Simulation summary

DFT-PBEsol run on dimerized Si(100) slab (2×1 reconstruction, one terminal H per dimer atom), band of the antisymmetric C-H stretch of CH3 bonded to C (2 modes per cell) at the reacting site after the step Si-H* + Si(nPr)Cl3 → Si-Si(nPr)Cl2* + HCl, 1.2 nm² per periodic cell (remark: not checked against measurements; the product may have lower forms; rough, from few k-points) finished: IR intensity per cell summed over both in-plane directions = 54 km/mol
DFT-PBEsol run on α-cristobalite SiO2(101) with 4.9 single silanols per nm², band of the bend of OH bonded to Si (the lower in wavenumber of 2 such; one mode per cell) at the reacting site after the step O-H* + SiH3(NiPr2) → O-SiH3* + HNiPr2, 1.6 nm² cell (remark: not checked against measurements; the product may have lower forms; less sure, as it couples to atoms that were held) finished: IR intensity per cell from the dynamic dipole normal to the surface = 4.0 km/mol